Computed values

BLYP predicts that Au1 Cu5 Sn6 (space group P-31m, trigonal) (remark: doubtful: it includes the strain energy of another functional's geometry) has a formation energy of 0.18 eV/atom.
HSE gives Fe3 Mn5 Nb8 (space group Pm-3m, cubic) (remark: doubtful: it includes the strain energy of another functional's geometry) a formation energy of 0.42 eV/atom.